Calculated properties

formula  symmetry  case  functional  remark  result
Sr2CdO3  Immm, orthorhombic  neutral Cd(Sr), 30-atom cell  HSE06  -  average nearest-neighbor outward relaxation at the defect site -0.074 Å; max. displacement of host atoms 0.088 Å
Ti5MoC4Si2  P3m1, trigonal  neutral V(Si) (next to 6 Ti), 48-atom cell  r2SCAN  -  average nearest-neighbor outward relaxation at the defect site 0.003 Å; max. displacement of host atoms 0.162 Å
Cd5HgS3Se3  P3m1  neutral Cd-on-Hg antisite, 48-atom cell  HSE06  -  average nearest-neighbor outward relaxation at the defect site -0.012 Å; max. displacement of host atoms 0.013 Å
BaAlGe  P-6m2  neutral Ba vacancy, 24-atom cell  PBEsol  -  average nearest-neighbor outward relaxation at the defect site 0.024 Å; max. displacement of host atoms 0.067 Å
CaRhGa3  I4mm, tetragonal  neutral V(Ga) (8-fold site), 25-atom cell  r2SCAN  -  average nearest-neighbor outward relaxation at the defect site -0.292 Å; max. displacement of host atoms 0.866 Å
ordered In0.5Al0.5As0.25Sb0.75  P1, triclinic  neutral Sb(As), 32-atom cell  HSE06  -  average nearest-neighbor outward relaxation at the defect site 0.141 Å; max. displacement of host atoms 0.150 Å
Gd4RhIn  F-43m, cubic  neutral V(Rh), 24-atom cell  PBEsol  -  average nearest-neighbor outward relaxation at the defect site 0.001 Å; max. displacement of host atoms 0.092 Å
Ga2Al5As7  R3m, rhombohedral  neutral V(As) (site 2 of 7), 42-atom cell  r2SCAN  -  average nearest-neighbor outward relaxation at the defect site -0.207 Å; max. displacement of host atoms 0.517 Å
VIn2AlO6  R3, rhombohedral  neutral v(O) (site 2 of 2), 40-atom cell  HSE06  -  average nearest-neighbor outward relaxation at the defect site -0.065 Å; max. displacement of host atoms 0.458 Å
Cd2ZnS2Te  P3m1, trigonal  neutral V(Cd) (site 1 of 4), 36-atom cell  r2SCAN  -  average nearest-neighbor outward relaxation at the defect site -0.108 Å; max. displacement of host atoms 0.291 Å
NaLi2Sb  Fm-3m, cubic  neutral V(Sb), 32-atom cell  r2SCAN  -  average nearest-neighbor outward relaxation at the defect site 0.045 Å; max. displacement of host atoms 0.045 Å
LaNiRhSn2  P4/nmm, tetragonal  neutral V(Ni), 30-atom cell  r2SCAN  -  average nearest-neighbor outward relaxation at the defect site -0.031 Å; max. displacement of host atoms 0.039 Å
Ta3Ni  Pm-3n, cubic  neutral V(Ta), 32-atom cell  r2SCAN  -  average nearest-neighbor outward relaxation at the defect site -0.009 Å; max. displacement of host atoms 0.183 Å
BaIr2PdGa4  R-3m, rhombohedral  neutral V(Ga) (13-fold site), 32-atom cell  r2SCAN  -  average nearest-neighbor outward relaxation at the defect site -0.040 Å; max. displacement of host atoms 0.179 Å
CaLa2RuO6  P2_1/c, monoclinic  neutral Ca(Ru), 40-atom cell  r2SCAN  -  average nearest-neighbor outward relaxation at the defect site 0.214 Å; max. displacement of host atoms 0.292 Å
La4PoTe3  Pm-3m, cubic  neutral V(Te), 32-atom cell  r2SCAN  -  average nearest-neighbor outward relaxation at the defect site 0.021 Å; max. displacement of host atoms 0.023 Å
TiRhCo4  F-43m, cubic  neutral Rh(Ti), 24-atom cell  PBEsol  doubtful  average nearest-neighbor outward relaxation at the defect site -0.010 Å; max. displacement of host atoms 0.011 Å
Y4Ga3Al  Pmm2  neutral Y vacancy (next to 2 Al and 5 Ga), 32-atom cell  r2SCAN  -  average nearest-neighbor outward relaxation at the defect site 0.046 Å; max. displacement of host atoms 0.187 Å
Fe4Co3Ni  Pmmm, orthorhombic  neutral Ni(Fe) (next to 4 Co and 4 Ni), 32-atom cell  PBEsol  -  average nearest-neighbor outward relaxation at the defect site 0.058 Å; max. displacement of host atoms 0.088 Å
ordered Hg0.125Zn0.875Se  Pm, monoclinic  neutral V(Zn) (site 7 of 7), 32-atom cell  r2SCAN  -  average nearest-neighbor outward relaxation at the defect site -0.085 Å; max. displacement of host atoms 0.154 Å
La2AgCu4Ge3  P-4m2, tetragonal  neutral V(La), 30-atom cell  r2SCAN  -  average nearest-neighbor outward relaxation at the defect site -0.028 Å; max. displacement of host atoms 0.142 Å
MgSe2  R-3m  neutral Mg vacancy, 24-atom cell  r2SCAN  doubtful: the cell's symmetry or starting geometry may have kept it from a lower structure  average nearest-neighbor outward relaxation at the defect site -0.071 Å; max. displacement of host atoms 0.073 Å
Ti2CoNiSi2  Pmc2_1, orthorhombic  neutral V(Ni), 24-atom cell  r2SCAN  -  average nearest-neighbor outward relaxation at the defect site -0.104 Å; max. displacement of host atoms 0.164 Å
Sr3In7Ga4  P-1, triclinic  neutral Sr(In) (5-fold site), 28-atom cell  r2SCAN  -  average nearest-neighbor outward relaxation at the defect site 0.117 Å